DFT results

crystal & system & functional & remark & result \\
\hline
clean W(110) surface & reaction HfCp2Me2 → Hf(C5H5)2Me* + Me* (HfCp2Me2 = bis(cyclopentadienyl)dimethylhafnium), surface cell area 1.13 nm², p = 10 Pa & transition-state theory on r2SCAN+rVV10 & this method missed its lab check on sticking probabilities & log10 of the reverse rate constant in s⁻¹ (250 °C) 4.6 \\
amorphous HfO₂ with 6.7×10¹⁴ OH/cm² & reaction MoCl5 → MoCl4* + Cl* at a full inhibitor layer of bis(dimethylamino)dimethylsilane (bound by SiMe2(NMe2)2 + H* → SiC4H12N* + C2H7N; 1.7 per nm²), surface cell area 1.19 nm², p = 10 Pa & transition-state theory on r2SCAN+rVV10 & not checked against measurements; a higher saddle may lie on the way; a surface atom is drawn up, over an unknown barrier; an unconfirmed saddle; one patch of a glass that a learned potential made; with estimated vibrations & log10 of the reverse rate constant in s⁻¹ (400 °C) -0.2 \\
clean TiN(100) & reaction [C4H7O]* + MoCl5 → Cl* + [C4H7O]MoCl4* at a full inhibitor layer of butanal (bound by butanal → C4H7O* + ½ H2; 5.6 per nm²), surface cell area 1.78 nm², p = 10 Pa & transition-state theory on r2SCAN+rVV10 & not checked against measurements; each molecule is taken to wait as the bound ion; from a constrained structure, not a true saddle; other bonds change too; the top may be a constrained point on the way into the layer; with estimated vibrations & log10 of the reverse rate constant in s⁻¹ (400 °C) -6.0 \\